First-principles data

CsK2TlCl4 (P2/m), +1.5% biaxial strain in the (010) plane by HSE06 -> computed band gap Eg 4.94 eV